Calculated properties

MgTi5Al2 (Cmmm)
functional: DFT-LDA
formation energy per atom: -0.2 eV atom⁻¹